DFT results

Task: estimate the PBEsol result for a (10-10) slab of K2HfH6 in P-62m (slab thickness = 16.3 Å).
Answer: surface energy σ 0.42 J m-2

Q: What does HSE06 give for a (1 1 0) slab of Mn2Fe3Co2 in C2/m (slab thickness = 11.4 Å) (remark: doubtful: it includes the strain energy of another functional's geometry)?
A: The surface energy σ is 2.01 J m-2.

Q: What does HSE06 give for a (0 0 1) slab of K2Pd3Te4 in Fmmm (slab thickness = 20.2 Å)?
A: The surface energy σ is 0.06 J m-2.

Q: What does r2SCAN+SOC give for a (0 0 1) slab of PtPd8Sn2 in Immm (slab thickness = 17.8 Å) (remark: doubtful: it includes the strain energy of another functional's geometry)?
A: The surface energy σ is 1.45 J m-2.